Simulation summary

Q: What does rigid-ion Morse (force field) give for rhombohedral Mg₂SnGeO₆ [R3]?
A: The atomic volume is 11 Å^3/atom.

Task: estimate the HSE06@PBE result for cubic CaCl₂ (calcium chloride) [Fm3̄m].
Answer: calculated electronic band gap 6.4 eV
In experiments on CaCl2 (Pnnm), the band gap is 10.5 eV (single crystal, XPS and quantum yield).

Q: What does optB88-vdW give for monoclinic TiPtSe₄ [P2/m] (pressurized to 8 GPa)?
A: The calculated electronic band gap is 0.0 eV.

Task: estimate the PET-MAD-S 1.6 (machine-learned potential) result for an atomically thin sheet of CuAlTe₂ (copper aluminum ditelluride) (ε_yy = +6%, other strain components zero, y in-plane and ⊥ shortest lattice vector).
Answer: E(ε) − E(0) 19.99 meV atom⁻¹ and uniaxial stress (tension positive) 2.453 N/m